Calculated properties

* rhombohedral PdMgSrBa (space group #160): MACE-MPA-0 (machine-learned potential) formation energy -0.4 eV/atom